Relaxed structures from a DFT study of interstitial Cl in Mg3CdTe4 (P-43m)

They can include metastable forms and reference structures, such as a clean host or a free molecule. Learned potentials proposed many of the starting structures, and made any amorphous part.

A periodic cell (Cd6ClMg18Te24, charge -1), relaxed in r2SCAN+rVV10:
49
Lattice="6.4584 -6.4584 6.4584 6.4584 -6.4584 -6.4584 6.4584 12.9167 0" pbc="T T T"
Te 7.824 -4.88 -4.871
Te 11.294 -1.408 -4.857
Te 11.184 4.735 -4.862
Te 8.088 1.621 -4.815
Mg 9.793 -6.287 -3.357
Mg 9.649 6.419 -3.269
Mg 6.378 -3.261 -3.211
Mg 9.691 0.053 -3.197
Mg 12.917 3.265 -3.246
Te 14.449 -1.734 -1.751
Te 8.149 -8.028 -1.746
Te 8.129 -1.702 -1.682
Te 4.837 1.579 -1.746
Te 11.307 1.677 -1.626
Te 8.071 4.813 -1.634
Te 11.219 8.037 -1.647
Te 11.311 -4.893 -1.389
Cd 6.488 -6.478 -0.073
Mg 16.054 -3.27 -0.078
Cd 19.225 -0.079 -0.061
Cd 12.925 -0.05 -0.068
Mg 16.096 3.235 -0.069
Cd 6.474 6.565 -0.066
Cd 6.489 -0.052 -0.033
Mg 9.699 3.235 0.009
Mg 9.685 9.674 -0.018
Cd 12.979 -6.597 0.075
Mg 9.682 -3.241 0.06
Mg 3.332 3.089 0.17
Te 11.213 -8.157 1.64
Te 8.049 -4.844 1.631
Te 4.853 -1.755 1.62
Te 11.293 -1.619 1.634
Te 8.194 1.584 1.617
Te 14.54 1.611 1.58
Te 11.293 4.854 1.6
Te 8.09 8.128 1.625
Cl 4.718 1.705 1.708
Mg 6.252 3.08 3.099
Mg 9.655 -6.475 3.19
Mg 12.905 -3.242 3.199
Mg 12.92 3.232 3.162
Mg 9.61 6.407 3.19
Mg 6.462 -3.268 3.274
Mg 9.678 -0.058 3.265
Te 11.267 1.675 4.752
Te 14.521 4.804 4.806
Te 11.19 8.052 4.768
Te 8.167 -1.755 4.893

A periodic cell (Cd6ClMg18Te24, charge +1), relaxed in r2SCAN+rVV10 with forces of up to 0.13 eV/Å left:
49
Lattice="6.4584 -6.4584 6.4584 6.4584 -6.4584 -6.4584 6.4584 12.9167 0" pbc="T T T"
Te 11.292 -1.59 -4.801
Te 8.082 1.648 -4.633
Te 11.179 4.538 -4.63
Cl 8.813 -4.395 -4.1
Mg 6.515 -3.26 -3.428
Mg 9.764 6.486 -3.194
Mg 9.745 0.005 -3.131
Mg 13.024 3.114 -3.103
Mg 6.438 3.303 -3.104
Mg 9.897 -6.35 -3.041
Te 8.269 11.077 -1.761
Te 11.209 -10.893 -1.728
Te 8.082 -7.935 -1.681
Te 4.981 -4.814 -1.695
Te 8.05 -1.64 -1.658
Te 14.641 -1.673 -1.591
Te 8.164 4.881 -1.583
Te 11.417 -4.703 -1.476
Te 11.359 1.595 -1.519
Te 4.769 1.759 -1.474
Mg 16.088 -3.391 0.039
Mg 3.407 -3.288 0.011
Mg 9.68 -3.139 0.037
Cd 12.987 -0.078 0.049
Cd 6.543 0.089 -0.044
Mg 9.754 3.266 0.027
Mg 9.608 -9.425 0.09
Cd 6.514 -6.373 0.074
Cd 12.958 -6.391 0.142
Mg 3.075 3.261 0.12
Cd 6.562 6.466 0.112
Cd 6.539 11.991 0.106
Te 13.151 -11.103 0.242
Te 4.795 -1.451 1.585
Te 14.683 1.593 1.57
Te 8.08 -4.7 1.715
Te 11.301 -1.603 1.699
Te 8.148 1.686 1.651
Te 11.406 4.819 1.669
Te 8.279 8.091 1.733
Te 11.235 -7.924 1.754
Mg 6.55 -2.901 3.168
Mg 12.984 3.086 3.164
Mg 6.497 3.279 3.223
Mg 9.673 -6.274 3.348
Mg 9.781 0.112 3.257
Mg 9.811 6.357 3.305
Te 8.16 -1.436 4.884
Te 11.4 1.643 4.909

A periodic cell (Cd6ClMg18Te24, charge +3), relaxed in r2SCAN+rVV10 with forces of up to 0.11 eV/Å left:
49
Lattice="6.4584 -6.4584 6.4584 6.4584 -6.4584 -6.4584 6.4584 12.9167 0" pbc="T T T"
Cl 7.555 -4.096 -5.122
Te 11.253 -1.555 -4.799
Te 11.255 4.748 -4.752
Te 8.147 1.68 -4.7
Mg 6.35 -3.034 -3.331
Mg 13.03 3.242 -3.262
Mg 9.693 6.464 -3.239
Mg 9.825 0.123 -3.142
Mg 10.441 -6.691 -2.553
Te 4.974 -4.867 -1.817
Te 8.126 -1.603 -1.769
Te 8.229 -8.034 -1.689
Te 14.607 -1.6 -1.658
Te 11.388 1.751 -1.606
Te 8.093 4.922 -1.56
Te 11.456 -4.524 -1.454
Te 17.635 1.625 -1.521
Te 4.162 1.256 -0.813
Mg 9.598 9.401 -0.287
Cd 6.495 -6.447 -0.054
Cd 12.918 -0.016 -0.073
Mg 16.113 -3.233 -0.003
Mg 9.59 -3.129 0.029
Cd 6.686 -0.077 0.02
Mg 9.706 3.264 -0.036
Cd 6.369 6.54 -0.018
Mg 16.079 3.254 0.134
Cd 12.895 -6.296 0.198
Mg 2.872 3.587 0.256
Te 2.948 -0.154 1.322
Te 5.002 -2.069 1.403
Te 7.978 -4.697 1.645
Te 11.175 -1.534 1.628
Te 14.53 1.552 1.618
Te 8.073 1.696 1.602
Te 11.28 4.897 1.553
Te 8.098 8.088 1.583
Te 11.116 -7.871 1.682
Mg 13.239 -2.736 2.88
Mg 12.76 3.101 3.026
Mg 9.636 0.102 3.242
Mg 6.516 3.358 3.168
Mg 9.69 6.487 3.175
Mg 9.408 -6.425 3.287
Mg 6.527 -3.37 3.565
Te 14.42 4.602 4.634
Te 7.944 -1.426 4.842
Te 11.221 1.676 4.813
Cd 12.557 6.001 6.118

A periodic cell (Cd6ClMg18Te24, atomic moments summing to 0.6 μB), relaxed in r2SCAN+rVV10 with forces of up to 0.10 eV/Å left:
49
Lattice="6.4584 -6.4584 6.4584 6.4584 -6.4584 -6.4584 6.4584 12.9167 0" pbc="T T T"
Te 7.056 -4.454 -5.821
Te 11.287 -1.582 -4.81
Te 11.229 4.71 -4.758
Te 8.144 1.66 -4.635
Cl 9.174 -4.375 -3.707
Mg 6.587 -3.241 -3.308
Mg 12.891 -3.215 -3.197
Mg 13.018 3.237 -3.201
Mg 9.758 6.497 -3.198
Mg 9.775 0.024 -3.118
Mg 6.427 3.271 -3.133
Mg 10.003 -6.443 -2.903
Te 8.164 -8.043 -1.6
Te 4.947 -4.796 -1.648
Te 14.587 -1.651 -1.632
Te 8.105 -1.595 -1.586
Te 11.391 1.667 -1.578
Te 8.131 4.878 -1.621
Te 4.775 1.716 -1.497
Te 11.568 -4.796 -1.323
Cd 6.527 -6.421 0.037
Mg 16.09 -3.299 0.036
Mg 3.321 -3.222 0.001
Mg 9.739 -3.186 0.035
Cd 6.479 0.044 0.019
Cd 12.992 -0.022 0.027
Mg 9.727 3.262 -0.019
Cd 6.44 6.473 -0.02
Mg 9.785 -9.635 0.053
Cd 13.097 -6.546 0.224
Mg 3.098 3.227 0.151
Te 14.646 1.622 1.616
Te 8.095 1.722 1.617
Te 11.34 4.826 1.62
Te 8.101 8.12 1.569
Te 8.084 -4.725 1.671
Te 4.824 -1.556 1.669
Te 11.314 -1.579 1.68
Te 11.237 -7.976 1.779
Mg 9.609 6.392 3.11
Mg 9.709 0.114 3.191
Mg 12.961 3.177 3.169
Mg 9.659 -6.305 3.301
Mg 6.476 -3.137 3.287
Te 14.622 4.743 4.744
Te 11.148 8.1 4.671
Te 8.18 -1.512 4.803
Te 11.301 1.689 4.827
Cd 12.64 6.014 6.176

A periodic cell (Cd6ClMg18Te24, charge +2, atomic moments summing to 0.6 μB), relaxed in r2SCAN+rVV10 with forces of up to 0.36 eV/Å left:
49
Lattice="6.4584 -6.4584 6.4584 6.4584 -6.4584 -6.4584 6.4584 12.9167 0" pbc="T T T"
Te 11.421 -1.545 -4.69
Te 8.098 1.625 -4.65
Te 11.246 4.629 -4.654
Cl 8.579 -4.406 -4.339
Mg 6.616 -3.118 -3.176
Mg 9.772 6.512 -3.194
Mg 9.793 -6.281 -3.127
Mg 13.005 -3.223 -3.148
Mg 9.784 0.052 -3.12
Mg 13.04 3.166 -3.102
Mg 6.503 3.286 -3.086
Te 17.325 2.038 -2.036
Te 8.304 11.045 -1.766
Te 8.063 -7.871 -1.669
Te 4.999 -4.797 -1.683
Te 8.216 4.871 -1.573
Te 11.372 -4.753 -1.507
Te 14.63 -1.689 -1.509
Te 8.201 -1.594 -1.538
Te 11.38 1.641 -1.523
Te 4.822 1.727 -1.469
Te 12.743 -11.025 -0.121
Cd 6.488 12.064 -0.066
Mg 3.43 -3.279 0.033
Cd 6.593 0.107 0.005
Mg 9.572 -9.38 0.096
Cd 6.483 -6.363 0.107
Cd 12.954 -6.4 0.122
Mg 16.136 -3.369 0.088
Mg 9.749 -3.195 0.126
Cd 12.955 -0.05 0.063
Mg 9.762 3.237 0.062
Cd 6.577 6.47 0.054
Mg 3.357 3.321 0.235
Te 4.804 -1.415 1.592
Te 14.692 1.607 1.561
Te 11.346 -1.623 1.748
Te 8.186 1.655 1.728
Te 11.421 4.786 1.676
Te 8.241 8.116 1.695
Te 11.316 -7.99 1.777
Te 8.095 -4.747 1.757
Mg 6.541 -2.929 3.132
Mg 12.982 3.053 3.178
Mg 9.647 6.215 3.173
Mg 9.77 0.013 3.316
Mg 9.72 -6.322 3.36
Te 11.368 1.619 4.913
Te 8.159 -1.617 4.998

A periodic cell (Cd6ClMg18Te24, charge +2, atomic moments summing to 0.6 μB), relaxed in r2SCAN+rVV10 with forces of up to 0.36 eV/Å left:
49
Lattice="6.4584 -6.4584 6.4584 6.4584 -6.4584 -6.4584 6.4584 12.9167 0" pbc="T T T"
Te 8.226 1.545 -4.891
Te 8.166 -5.01 -4.81
Te 11.334 4.742 -4.768
Mg 9.698 -0.183 -3.251
Mg 6.627 -3.366 -3.23
Mg 12.929 3.089 -3.227
Mg 9.763 6.413 -3.209
Mg 12.964 -3.23 -3.117
Mg 9.606 -6.586 -3.042
Te 4.513 1.999 -2.072
Cl 8.59 -2.186 -2.04
Te 6.369 0.086 -1.817
Te 1.723 -1.638 -1.682
Te 11.23 1.493 -1.677
Te 8.109 4.749 -1.684
Te 11.376 -4.972 -1.648
Te 4.906 -4.817 -1.643
Te 14.614 -1.662 -1.578
Te 14.505 4.657 -1.528
Mg 9.818 -3.351 -0.084
Mg 9.712 3.161 -0.079
Cd 13.037 -6.547 -0.022
Mg 16.27 -3.26 -0.026
Cd 13.023 0.074 -0.048
Mg 16.216 3.105 0.015
Cd 12.824 6.324 -0.023
Cd 6.549 6.413 -0.012
Mg 9.699 9.63 -0.044
Cd 6.483 12.76 0.016
Mg 3.213 3.202 0.186
Cd 6.368 -0.091 0.943
Te 8.035 -4.816 1.449
Te 11.26 -1.573 1.449
Te 11.433 -8.193 1.647
Te 4.937 4.749 1.637
Te 11.255 4.718 1.636
Te 8.153 8.033 1.625
Te 14.624 1.588 1.679
Te 8.247 1.673 1.811
Te 4.671 -1.917 1.939
Mg 13.059 -3.092 2.91
Mg 9.57 -6.561 2.952
Mg 12.98 3.207 3.208
Mg 9.712 6.386 3.223
Mg 6.541 -3.426 3.345
Mg 9.833 -0.075 3.311
Te 8.204 -1.76 4.82
Te 11.401 1.598 4.833
Te 11.331 7.941 4.877

A periodic cell (Cd6ClMg18Te24, charge -1), relaxed in r2SCAN+rVV10 with forces of up to 0.12 eV/Å left:
49
Lattice="6.4584 -6.4584 6.4584 6.4584 -6.4584 -6.4584 6.4584 12.9167 0" pbc="T T T"
Cd 6.404 -6.402 -6.363
Te 8.124 -4.798 -4.777
Te 11.283 -1.633 -4.813
Te 8.147 1.681 -4.789
Te 11.276 4.797 -4.767
Mg 9.687 -6.455 -3.213
Mg 12.895 -3.257 -3.224
Mg 6.508 -3.241 -3.16
Mg 9.7 0.009 -3.206
Mg 6.423 3.171 -3.183
Mg 12.906 3.205 -3.201
Mg 9.685 6.369 -3.142
Te 4.741 1.545 -1.671
Te 14.521 4.845 -1.701
Te 11.276 -4.826 -1.588
Te 14.542 -1.711 -1.62
Te 8.122 -1.613 -1.595
Te 11.28 1.616 -1.572
Te 8.05 4.756 -1.579
Te 11.238 8.114 -1.612
Te 17.66 1.707 -1.488
Te 1.637 -1.633 -1.307
Cd 13.027 -6.41 -0.007
Mg 9.665 -3.228 0.045
Mg 16.206 -3.238 0.002
Cd 12.886 -0.12 0.003
Cd 6.4 -0.024 -0.011
Mg 3.257 3.2 0.009
Cd 6.44 6.479 -0.011
Cd 12.869 6.457 0.038
Mg 9.639 3.189 0.065
Mg 16.011 3.354 0.241
Mg 9.711 9.638 0.169
Te 11.521 -8.056 1.656
Te 8.027 -4.705 1.681
Te 11.26 -1.681 1.688
Te 4.856 -1.638 1.725
Te 14.531 1.378 1.671
Te 8.048 1.571 1.662
Te 11.129 4.84 1.683
Te 8.065 8.028 1.716
Cl 14.59 4.757 1.758
Mg 9.553 -6.633 3.155
Mg 13.111 3.359 3.162
Mg 9.741 0.036 3.255
Mg 6.435 -3.215 3.37
Mg 9.675 6.477 3.355
Te 8.171 -1.611 4.846
Te 11.369 1.708 4.776

A periodic cell (Cd6ClMg18Te24, charge +1), relaxed in r2SCAN+rVV10 with forces of up to 0.11 eV/Å left:
49
Lattice="6.4584 -6.4584 6.4584 6.4584 -6.4584 -6.4584 6.4584 12.9167 0" pbc="T T T"
Te 11.172 -1.735 -4.819
Te 7.963 1.501 -4.733
Te 12.661 6.231 -4.67
Cl 10.542 4.121 -4.547
Te 8.159 -4.734 -4.405
Mg 12.834 3.44 -3.308
Mg 9.859 6.365 -3.27
Mg 12.868 -3.265 -3.214
Mg 9.696 -0.012 -3.184
Mg 6.43 3.253 -3.198
Mg 9.75 -6.568 -2.947
Mg 6.34 -3.153 -2.925
Te 4.762 1.616 -1.652
Te 11.301 1.694 -1.679
Te 14.529 -1.667 -1.636
Te 8.122 4.825 -1.642
Te 11.32 -4.83 -1.513
Te 8.099 -1.576 -1.516
Te 14.529 4.718 -1.468
Te 11.178 8.059 -1.453
Cd 12.849 -0.027 -0.072
Cd 12.897 -6.571 0.031
Mg 15.901 -3.438 -0.008
Cd 6.41 0.066 0.028
Mg 3.133 3.152 -0.045
Mg 9.645 3.174 -0.005
Cd 6.364 6.341 -0.039
Mg 9.673 -3.234 0.06
Mg 16.119 3.094 0.109
Cd 12.875 6.402 0.082
Mg 9.56 9.67 0.115
Te 11.311 -8.23 1.65
Te 8.063 -4.845 1.643
Te 4.705 -1.55 1.612
Te 14.577 1.415 1.644
Te 7.851 8.109 1.617
Te 11.269 -1.621 1.653
Te 8.06 1.626 1.672
Te 11.224 4.753 1.671
Mg 9.748 -6.477 3.111
Mg 6.412 -3.154 3.079
Mg 12.873 3.048 3.133
Mg 9.513 6.427 3.095
Mg 9.645 -0.033 3.243
Te 14.664 4.635 4.573
Te 11.08 8.218 4.552
Te 8.03 -1.7 4.801
Te 11.219 1.612 4.86
Cd 12.811 6.368 5.5

A periodic cell (Cd6ClMg18Te24, charge +1), relaxed in r2SCAN+rVV10 with forces of up to 0.19 eV/Å left:
49
Lattice="6.4584 -6.4584 6.4584 6.4584 -6.4584 -6.4584 6.4584 12.9167 0" pbc="T T T"
Te 8.039 -4.735 -4.844
Te 11.277 4.797 -4.812
Mg 9.545 -0.09 -3.448
Mg 9.647 -6.414 -3.35
Mg 9.618 6.371 -3.275
Mg 6.4 -3.192 -3.234
Mg 6.527 3.048 -3.119
Mg 12.789 3.168 -3.027
Cl 10.578 1.933 -2.341
Te 11.282 -4.838 -1.752
Te 14.734 -1.905 -1.805
Te 8.014 -7.94 -1.717
Te 8.142 -1.664 -1.663
Te 11.1 8.159 -1.715
Te 4.796 1.555 -1.577
Te 17.652 1.693 -1.587
Te 8.148 4.739 -1.609
Te 12.687 1.746 -0.2
Mg 9.715 -9.422 -0.093
Cd 12.887 -6.488 -0.142
Mg 9.627 -3.385 -0.056
Cd 12.876 -0.997 -0.064
Mg 9.907 3.106 -0.067
Cd 12.775 6.536 -0.082
Mg 16.285 -3.366 -0.005
Cd 6.434 -0.13 -0.031
Mg 3.232 3.245 -0.018
Cd 6.524 6.41 -0.034
Mg 9.554 9.703 0.041
Cd 12.845 -12.838 0.052
Te 14.481 -4.846 1.486
Te 8.195 1.525 1.455
Te 11.302 -7.983 1.635
Te 7.984 -4.858 1.601
Te 4.784 -1.685 1.63
Te 4.88 4.81 1.627
Te 11.155 4.967 1.623
Te 7.924 8.139 1.703
Te 11.173 -1.969 1.789
Te 14.628 1.996 1.753
Mg 6.526 3.066 3.059
Mg 9.626 -6.425 3.212
Mg 6.419 -3.25 3.238
Mg 9.71 -0.021 3.172
Mg 9.594 6.585 3.248
Mg 12.78 3.474 3.316
Te 11.372 1.552 4.744
Te 8.114 -1.652 4.763
Te 8.038 -7.985 4.891

A periodic cell (Cd6ClMg18Te24, charge -1), relaxed in r2SCAN+rVV10:
49
Lattice="6.4584 -6.4584 6.4584 6.4584 -6.4584 -6.4584 6.4584 12.9167 0" pbc="T T T"
Te 8.137 -4.807 -4.82
Cl 11.262 1.658 -4.766
Te 11.326 5.037 -4.833
Mg 9.857 0.147 -3.36
Mg 9.663 -6.526 -3.262
Mg 12.759 3.068 -3.349
Mg 12.981 -3.311 -3.154
Mg 6.506 -3.21 -3.236
Mg 6.427 3.202 -3.198
Mg 9.723 6.512 -3.187
Te 11.244 -4.899 -1.666
Te 8.195 -1.584 -1.74
Te 8.179 4.745 -1.67
Te 14.495 4.727 -1.738
Te 4.892 -4.794 -1.618
Te 14.69 -1.779 -1.556
Te 1.664 -1.657 -1.627
Te 4.815 1.577 -1.633
Te 11.349 1.56 -1.376
Cd 6.513 -6.51 -0.054
Mg 9.686 -3.24 -0.072
Cd 6.55 -0.021 -0.066
Mg 16.114 3.193 -0.079
Cd 12.828 -6.557 -0.027
Mg 3.295 -3.228 0.017
Mg 3.277 3.201 0.001
Cd 6.533 6.397 -0.015
Cd 13.039 -0.15 0.058
Mg 9.728 3.214 0.077
Mg 16.323 -3.419 0.174
Te 11.231 -8.188 1.624
Te 14.332 -4.893 1.617
Te 8.126 -4.846 1.592
Te 11.273 -1.715 1.621
Te 4.895 -1.609 1.608
Te 8.111 1.594 1.647
Te 14.599 1.618 1.626
Te 4.922 4.656 1.642
Te 11.343 4.84 1.646
Te 8.263 8.031 1.629
Mg 9.696 -6.491 3.205
Mg 6.515 -3.224 3.183
Mg 9.724 -0.045 3.188
Mg 12.966 3.211 3.189
Mg 9.739 6.396 3.291
Te 11.368 1.556 4.69
Te 4.878 -4.794 4.776
Te 8.13 -1.656 4.827
Cd 6.523 -6.386 6.422

A periodic cell (Cd12ClMg36Te48, charge -1), relaxed in r2SCAN+rVV10:
97
Lattice="6.4584 12.9167 6.4584 6.4584 6.4584 -12.9167 -6.4584 12.9167 -6.4584" pbc="T T T"
Te 1.362 21.003 -17.728
Mg 0.043 16.174 -16.129
Te 1.721 17.807 -14.632
Te 4.834 14.511 -14.533
Te 4.82 27.497 -14.502
Te 4.825 20.997 -14.27
Mg 3.231 16.17 -12.969
Cd 0.049 19.352 -12.96
Mg 3.219 9.692 -12.905
Cd 0.001 12.932 -12.902
Mg -3.224 16.154 -12.893
Cd 6.497 19.314 -12.816
Mg 3.197 22.631 -12.817
Te 4.791 11.312 -11.283
Te 1.659 14.576 -11.311
Te 8.056 14.57 -11.278
Te -1.61 17.757 -11.299
Te 8.07 27.439 -11.282
Te 4.801 17.698 -11.244
Te 1.599 20.997 -11.24
Te 8.119 21.011 -11.243
Te 4.821 24.238 -11.232
Mg 3.214 6.454 -9.659
Mg 3.199 12.923 -9.688
Mg 6.438 16.129 -9.665
Mg 0.014 16.152 -9.716
Mg 3.221 19.364 -9.681
Mg 9.683 19.352 -9.679
Mg 6.455 22.604 -9.683
Mg 9.685 25.828 -9.685
Mg 6.362 9.716 -9.64
Mg 9.651 12.99 -9.642
Mg 3.234 25.864 -9.65
Te -1.608 14.53 -8.207
Te 1.647 11.244 -8.102
Te 8.092 11.271 -8.079
Te 4.817 14.531 -8.087
Te 1.633 17.739 -8.076
Te 8.079 17.728 -8.078
Te 4.822 21.004 -8.096
Te 11.239 21.023 -8.119
Te 1.635 24.211 -8.075
Te 8.08 24.203 -8.083
Te 4.839 27.501 -8.077
Te 4.786 8.078 -8.042
Cd 0.014 12.903 -6.456
Mg 3.254 16.148 -6.451
Cd 12.797 19.339 -6.474
Cd 0.044 19.473 -6.49
Mg 3.25 22.616 -6.458
Mg 3.2 9.665 -6.42
Cd 6.443 12.897 -6.45
Mg 9.652 16.131 -6.423
Cd 6.456 19.381 -6.446
Mg -3.112 16.018 -6.256
Te 1.646 8.036 -4.788
Te -1.609 11.152 -4.832
Te 4.819 11.265 -4.816
Te 1.751 14.528 -4.825
Te 8.06 14.534 -4.797
Te 11.233 17.702 -4.785
Te 4.829 17.751 -4.809
Te -1.63 18.004 -4.822
Te 1.676 21.047 -4.803
Te 8.091 21.007 -4.811
Te 4.835 24.194 -4.823
Cl -1.723 14.631 -4.731
Mg -3.108 13.105 -3.34
Mg -0.203 16.019 -3.337
Mg 0.022 3.248 -3.189
Mg 3.229 6.392 -3.187
Mg 0.011 9.635 -3.211
Mg 6.454 9.701 -3.216
Mg 3.25 12.898 -3.203
Mg 6.439 16.142 -3.207
Mg 3.178 19.325 -3.204
Mg 0.005 22.599 -3.205
Mg 6.443 22.585 -3.213
Mg 3.216 25.818 -3.236
Te 4.804 8.117 -1.663
Te 1.548 17.651 -1.699
Te 1.713 4.731 -1.552
Te 1.633 11.265 -1.618
Te 4.815 14.55 -1.604
Te 8.074 17.732 -1.611
Te 4.797 20.974 -1.645
Te 1.619 24.206 -1.607
Cd 0.04 6.405 -0.013
Mg 3.228 9.669 0.014
Cd 6.455 12.926 0.024
Mg 3.186 16.16 -0.015
Cd 0.012 19.329 -0.028
Cd 6.435 19.375 0.021
Mg 3.217 22.57 0.006
Te 4.828 11.265 1.644
Te 8.087 14.56 1.647
Te 4.811 17.719 1.645

A periodic cell (Cd12ClMg36Te48, charge +1), relaxed in r2SCAN+rVV10:
97
Lattice="6.4584 12.9167 6.4584 6.4584 6.4584 -12.9167 -6.4584 12.9167 -6.4584" pbc="T T T"
Cl 2.308 21.349 -17.056
Mg 3.198 12.964 -16.16
Mg 3.392 19.413 -15.967
Te 4.754 14.643 -14.585
Te 1.583 17.821 -14.601
Te 4.781 27.397 -14.58
Te 4.946 21.049 -14.401
Cd -0.069 12.962 -12.862
Cd 6.401 13.051 -12.942
Mg 3.166 16.225 -12.923
Cd -0.042 19.428 -12.916
Mg 3.175 22.634 -12.945
Cd 6.443 25.8 -12.924
Cd 6.47 31.309 -12.884
Mg 3.094 9.93 -12.849
Cd 6.55 19.374 -12.788
Te 6.627 8.225 -12.732
Te 4.784 11.445 -11.258
Te 1.546 14.649 -11.28
Te 8.08 14.589 -11.263
Te -1.694 17.802 -11.299
Te 4.801 17.764 -11.266
Te 1.611 21.033 -11.287
Te 4.801 24.185 -11.293
Te 8.049 27.487 -11.314
Te 8.196 21.029 -11.159
Mg 6.459 9.621 -9.926
Mg 9.628 12.861 -9.711
Mg -3.255 12.961 -9.691
Mg 3.158 13.044 -9.678
Mg -0.124 16.189 -9.659
Mg 6.422 16.157 -9.685
Mg 9.705 19.246 -9.65
Mg 3.181 19.387 -9.683
Mg 6.43 22.609 -9.68
Mg 3.213 25.802 -9.685
Mg 6.449 28.973 -9.605
Te 4.861 8.116 -8.211
Te 7.992 11.225 -8.175
Te 11.121 21.378 -8.238
Te 1.598 11.339 -8.127
Te 4.794 14.592 -8.075
Te 1.593 17.723 -8.115
Te 4.801 21.01 -8.101
Te 1.621 24.199 -8.071
Te 7.991 24.309 -8.121
Te 4.746 27.457 -8.054
Te -1.761 14.585 -8.023
Te 8.072 17.719 -8.049
Mg 3.229 9.712 -6.558
Cd 0.031 6.493 -6.514
Cd 6.367 12.839 -6.517
Cd -0.023 12.962 -6.476
Mg 9.543 15.947 -6.496
Cd -0.081 19.317 -6.506
Cd 6.425 19.392 -6.458
Mg 3.203 22.587 -6.456
Mg -3.467 16.094 -6.417
Mg 3.187 16.165 -6.446
Te 1.608 8.177 -4.887
Te -1.706 11.352 -4.854
Te -1.726 17.695 -4.881
Te 1.631 20.894 -4.902
Te 8.098 21.044 -4.87
Te 4.761 11.253 -4.834
Te 7.988 14.421 -4.819
Te 1.598 14.569 -4.816
Te 4.827 17.728 -4.832
Te 4.772 24.204 -4.811
Te 11.058 17.455 -4.708
Mg -0.052 22.413 -3.351
Mg 0.066 3.474 -3.34
Mg 3.216 6.585 -3.268
Mg -0.038 9.751 -3.264
Mg 9.652 19.408 -3.251
Mg 6.46 22.63 -3.26
Mg 6.446 9.719 -3.233
Mg 3.193 12.916 -3.243
Mg 6.44 16.114 -3.245
Mg -0.047 16.174 -3.247
Mg 3.227 19.339 -3.239
Te 1.738 23.924 -1.837
Te 8.08 17.736 -1.673
Te 4.85 20.995 -1.7
Te 1.642 4.986 -1.639
Te 4.819 8.142 -1.635
Te 1.609 11.298 -1.623
Te 4.796 14.54 -1.643
Te 1.621 17.727 -1.643
Mg 3.202 9.701 -0.001
Cd 6.45 12.94 -0.009
Mg 3.226 16.144 -0.01
Mg 9.643 16.173 0.012
Mg 3.298 22.515 -0.002
Te 4.852 11.264 1.632
Te 4.783 17.841 1.557
Te 8.044 14.587 1.661

A periodic cell (Cd12ClMg36Te48, atomic moments summing to 0.6 μB), relaxed in r2SCAN+rVV10:
97
Lattice="6.4584 12.9167 6.4584 6.4584 6.4584 -12.9167 -6.4584 12.9167 -6.4584" pbc="T T T"
Cl 2.711 21.406 -16.641
Mg 3.244 12.908 -16.124
Mg 0.026 16.127 -16.134
Mg 3.214 25.794 -16.132
Mg 3.515 19.343 -15.838
Te 1.636 17.768 -14.551
Te 4.812 27.433 -14.552
Te 4.804 14.58 -14.55
Te 5.086 20.987 -14.261
Mg 3.259 9.721 -12.885
Cd -0.011 12.922 -12.909
Cd 6.435 12.929 -12.912
Mg 3.197 16.145 -12.899
Cd 0 19.397 -12.904
Mg 3.258 22.595 -12.911
Cd 6.462 25.816 -12.906
Cd 6.621 19.244 -12.728
Te 7.059 8.433 -12.296
Te 8.095 14.541 -11.259
Te 1.546 14.613 -11.265
Te -1.666 17.768 -11.301
Te 1.646 21.014 -11.273
Te 4.824 24.208 -11.256
Te 8.098 27.45 -11.269
Te 4.756 11.394 -11.227
Te 4.812 17.687 -11.232
Te 8.148 21.04 -11.216
Mg 6.532 9.659 -9.816
Mg 3.234 6.467 -9.693
Mg -3.246 12.933 -9.686
Mg 3.14 12.994 -9.674
Mg 9.616 19.256 -9.74
Mg 3.219 19.361 -9.675
Mg 6.461 22.613 -9.661
Mg 3.233 25.841 -9.67
Mg 6.428 16.079 -9.649
Mg -0.105 16.163 -9.645
Te 4.887 8.1 -8.163
Te 11.14 21.01 -8.229
Te 1.594 11.299 -8.105
Te 8.065 11.258 -8.08
Te 1.615 17.71 -8.105
Te 8.055 17.694 -8.069
Te 4.819 21.006 -8.094
Te 1.628 24.211 -8.085
Te 8.096 24.209 -8.068
Te 4.817 27.485 -8.084
Te 4.781 14.537 -8.043
Te -1.728 14.561 -8.02
Mg 3.253 9.696 -6.543
Cd -0.021 12.928 -6.451
Cd 6.415 12.867 -6.454
Mg 9.602 16.031 -6.467
Cd -0.049 19.323 -6.492
Cd 6.451 19.38 -6.451
Mg 3.215 22.601 -6.467
Mg -3.39 16.12 -6.383
Mg 3.193 16.147 -6.43
Te 1.616 8.149 -4.905
Te 1.633 20.942 -4.891
Te -1.673 11.309 -4.813
Te 4.783 11.251 -4.818
Te 1.602 14.547 -4.8
Te 8.031 14.493 -4.8
Te 11.172 17.595 -4.799
Te -1.666 17.717 -4.836
Te 4.812 17.744 -4.822
Te 8.105 21.014 -4.832
Te 4.8 24.203 -4.828
Mg 3.209 6.542 -3.306
Mg -0.016 9.687 -3.254
Mg -0.027 22.482 -3.319
Mg 6.449 22.608 -3.252
Mg 0.016 3.267 -3.203
Mg 6.465 9.7 -3.233
Mg 3.204 12.903 -3.224
Mg -0.038 16.131 -3.191
Mg 6.433 16.143 -3.233
Mg 3.223 19.378 -3.226
Te 1.645 24.052 -1.757
Te 1.655 4.942 -1.689
Te 4.836 8.09 -1.664
Te 8.084 17.74 -1.656
Te 1.648 11.231 -1.634
Te 4.804 14.545 -1.636
Te 1.636 17.742 -1.636
Te 4.812 21.025 -1.648
Mg 3.234 9.632 -0.009
Cd 6.448 12.928 0.005
Mg 3.234 16.152 0.002
Mg 9.667 16.155 -0.004
Cd 6.446 19.374 -0.024
Mg 3.218 22.584 0.02
Te 4.828 11.243 1.608
Te 8.076 14.566 1.646
Te 4.83 17.752 1.632
Cd 6.143 12.446 6.144
